Computed values

β-trisilicon tetranitride, Ir on the Si site (Ir_Si), charge -2, spin 1/2, about C1 symmetry, nucleus: Ir with 5 N at 2.01 to 2.43 Å, part of the defect and with the most spin | PBEsol on HSE06 geometries (remark: transition-metal guests' couplings missed their lab check; the ground state is unsure; much of the isotropic part may be the PAW potential's error; the PAW potential made test molecules' isotropic parts too large; the orbital term is left out, and may be large; the isotropic part lacks core polarization) | isotropic ¹⁹³Ir hyperfine coupling a: 24.2 MHz